Simulation summary

r2SCAN+rVV10 run on 4H-SiC(0001), with one OH on each top Si atom, reaction O-H* + TiCl4 → O-TiCl3* + HCl (first ligand exchange), 0.98 nm² cell (remark: on the hexagonally stacked one of this polytype's two terraces; so low a frequency is only rough) finished: lower bound on the magnitude of the unstable-mode frequency at the transition state = 110 1/cm
r2SCAN+rVV10 run on clean amorphous InGaZnO4 surface, etch step *InCl + HCl(g) → *InCl-Cl + H (on 1 O) (HCl splitting its H-Cl bond; once the site has reacted with 1 HCl), reactant geometry around one In of the site: r(In-O) = 1.96, 2.01, 2.13, 2.22 Å, in-plane cell area 1.16 nm² (remark: one patch of a glass that a learned potential made; the reference surface relaxed to a lower form; the saddle may be that of another motion; the site starts with other ligands than the equation's; so low a frequency is only rough) finished: lower bound on the wavenumber of the unstable (imaginary) mode at the TS = 196 1/cm
r2SCAN+rVV10 run on hydroxylated wurtzite ZnO(10-10), with 3.0 terminal OH, 3.0 bridging OH and 3.0 H2O per nm², etch step *Zn + *OH + HF(g) + H2O(g) → *Zn-F + H2O(g) + H2O(g) (HF turning OH into H2O, with H2O as the proton's relay), simulation box with 1.34 nm² in-plane area finished: lower bound on the wavenumber of the unstable (imaginary) mode at the TS = 277 1/cm
r2SCAN+rVV10 run on a-Ta2O5 with 4.7 OH/nm², reaction O-Ti(NMe2)3* + H2O → O-Ti(NMe2)2(OH)* + HNMe2 (co-reactant's ligand exchange; following O-H* + Ti(NMe2)4 → O-Ti(NMe2)3* + HNMe2; the grafted Ti is bonded to two O and one OH of the surface), slab model with a 1.27 nm² lateral cell (remark: one patch of a glass that a learned potential made; other bonds change too) finished: νi(TS), lower bound = 128 1/cm
r2SCAN+rVV10 run on β-Si3N4(0001) slab capped with 6.0 NH2/nm² and 6.0 NH/nm², etch step (*N)2(*NH)Hf(NH2) + HF(g) → (*N)2(*NH)HfF + NH3(g) (HF replacing NH2; Hf in place of the reacting Si atom; the site also has a dative bond to *NH), simulation box with 1.50 nm² in-plane area (remark: the saddle covers only a later part of the step; the saddle may be that of another motion; so low a frequency is only rough) finished: lower bound on the wavenumber of the unstable (imaginary) mode at the TS = 191 1/cm
r2SCAN+rVV10 run on Ge(100)-(2×1), with one H on each dimer atom, etch step Br2(g) → Br (on a further H) + Br (on the site's own Ge and its neighbour Ge), with the surface's Ge-Ge (the named bond) and Ge-H parted, which frees HBr (the first reaction of Br2 near the Ge-Ge dimer bond of (*Ge)2(*GeH)GeBr), 1.28 nm² cell (remark: so low a frequency is only rough) finished: lower bound on the wavenumber of the unstable (imaginary) mode at the TS = 43 1/cm
r2SCAN+rVV10 run on a-SiO2 (1.4 free OH nm⁻²), etch step (*O)SiF3 + HF(g) + NH3(g) → *OH + NH3(g) + SiF4(g) (HF breaking the last Si-O back bond, with NH3 as the proton's relay; once the site has reacted with 2 HF), Si site with initial Si-F bond lengths of 1.56, 1.57 and 1.58 Å and Si-O of 1.59 Å, cleavage of the 1.59 Å bond, 1.45 nm² surface cell (remark: one patch of a glass that a learned potential made; one site of one small amorphous model; the saddle covers only a later part of the step; the surface is metastable, as it has a lower form; so low a frequency is only rough) finished: lower bound on the wavenumber of the unstable (imaginary) mode at the TS = 38 1/cm
r2SCAN+rVV10 run on bixbyite-structure Y2O3(111) after fluorination, 9.3 F·nm⁻², etch step *YF3 + HF(g) → *YF3-F + H (on 1 O), where F is shared with Y (HF splitting its H-F bond), simulation box with 1.94 nm² in-plane area (remark: the surface has many forms, and lower ones may exist; so low a frequency is only rough) finished: lower bound on the wavenumber of the unstable (imaginary) mode at the TS = 131 1/cm
r2SCAN+rVV10 run on OH-passivated Si(111) with one OH per outermost Si atom, etch step (*Si)3Si(OH) + HF(g) + HF(g) → (*Si)3SiF + HF(g) + H2O(g) (HF replacing OH, with a second HF as the proton's relay), simulation box with 1.15 nm² in-plane area (remark: so low a frequency is only rough) finished: lower bound on the wavenumber of the unstable (imaginary) mode at the TS = 153 1/cm